Computed values

| Compound | Space group | System | Method | Remark | Result | measured |
|---|---|---|---|---|---|---|
| HgCN2 | P2_1/c | P = 2 GPa | optB88-vdW | - | hole effective mass mh* harmonically averaged over directions 1.082 m_0 | - |
| AlInZn3Se6 | R3 | +3% biaxial strain parallel to (0001) | r²SCAN+D3(BJ) | - | hole effective mass mh* harmonically averaged over directions 0.521 m_0 | - |
| PtHf2S2Se4 | Cm | +2% [001] uniaxial strain | rev-vdW-DF2 | - | hole effective mass mh* harmonically averaged over directions 0.402 m_0; elastic strain energy 0.514 meV atom⁻¹; uniaxial stress σ (positive in tension) 0.402 GPa | - |
| CBrN | Pmmn | P = 1.5 GPa | PBEsol+D3(BJ) | doubtful | hole effective mass mh* harmonically averaged over directions 1.293 m_0 | - |
| C4H11NO2Se | Pmn2_1 | constrained to the C4H11NO2S lattice | r²SCAN+rVV10 | - | hole effective mass mh* harmonically averaged over directions 1.326 m_0 | - |
| CaS2C2O6Cl6 | R-3 | - | PBEsol+D3(BJ) | doubtful | hole effective mass mh* harmonically averaged over directions 3.131 m_0 | - |
| Al3Ga5TeSe7 | P3m1 | -2.25% biaxial strain parallel to (0001) | r²SCAN+D3(BJ) | - | hole effective mass mh* harmonically averaged over directions 0.267 m_0; elastic strain energy 10.53 meV atom⁻¹; avg. in-plane stress (+ = tension) -2.978 GPa | - |
| TiZr3O8 | I-42m | +0.8% biaxial strain parallel to (001) | mBJ | doubtful | hole effective mass mh* harmonically averaged over directions 1.957 m_0 | - |
| BaCaCdP2 | Cmc21 | on the lattice of BaCaZnP2 | r2SCAN | - | hole effective mass mh* harmonically averaged over directions 0.352 m_0 | - |
| Se | C2/c | +1% biaxial strain parallel to (001) | r²SCAN+D3(BJ) | - | hole effective mass mh* harmonically averaged over directions 1.652 m_0; elastic strain energy 0.432 meV atom⁻¹; avg. in-plane stress (+ = tension) 0.271 GPa | unstrained Se (trigonal, P3121): hole mass = 1.4 m_e (density-of-states) |
| B2PAs | I-42d | +0.8% [001] uniaxial strain | PBEsol | - | hole effective mass mh* harmonically averaged over directions 0.263 m_0; elastic strain energy 0.604 meV atom⁻¹; uniaxial stress σ (positive in tension) 2.242 GPa | - |
| C6H8N2O2 | P21/c | - | optB86b-vdW | - | hole effective mass mh* harmonically averaged over directions 2.914 m_0 | - |
| Al3In2P5 | R3m | - | PBEsol | - | hole effective mass mh* harmonically averaged over directions 0.301 m_0 | - |
| SnNa2MgS4 | I-4 | constrained to the MgNa2SnSe4 lattice | PBEsol | - | hole effective mass mh* harmonically averaged over directions 0.798 m_0; G_Hill 9.86 GPa; aggregate Young's modulus Y (VRH) 24.15 GPa; stiffness matrix element C11 38.64 GPa; stiffness matrix element C12 2.86 GPa | - |
| LuScTa2N4O2 | Fmm2 | - | mBEEF | - | hole effective mass mh* harmonically averaged over directions 0.407 m_0; median optical transition energy E_med 4.886 eV | - |
| CH7N7O4 | Pc | -2% biaxial strain parallel to (001) | r²SCAN+D4 | doubtful | hole effective mass mh* harmonically averaged over directions 4.215 m_0 | - |
| YIn2BiTe6 | Cm | - | r²SCAN+D3(BJ) | doubtful | hole effective mass mh* harmonically averaged over directions 0.380 m_0 | - |
| C7H4F2Se | P2_1/m | - | HSE06+D3(BJ) | doubtful | hole effective mass mh* harmonically averaged over directions 0.906 m_0 | - |
| InGaZnO4 | R3m | - | PBEsol | doubtful | hole effective mass mh* harmonically averaged over directions 1.014 m_0 | - |
| matlockite-type BaFBr | - | - | TPSS | - | hole effective mass mh* harmonically averaged over directions 1.103 m_0 | - |
| LaRbCs2F6 | Fm-3m | - | r2SCAN | doubtful | hole effective mass mh* harmonically averaged over directions 1.853 m_0 | - |
| ZnAg2Cl4 | Aem2 | - | vdW-DF2 | doubtful | hole effective mass mh* harmonically averaged over directions 2.565 m_0 | - |
| CS2 | P42/mnm | - | v2-sregTM | doubtful | hole effective mass mh* harmonically averaged over directions 1.210 m_0 | - |
| K2Ge2Br4ICl | Pm | - | PBEsol | doubtful | hole effective mass mh* harmonically averaged over directions 1.453 m_0 | - |